Formula, Method, Remark, "Bond dissociation enthalpy, ΔH_298 [kJ/mol]"
gas-phase reaction Ti(C5Me5)I3 → Ti(C5Me5)I2 + I, r2SCAN-D4//PBE0-D3(BJ), the functionals disagree widely, 239.0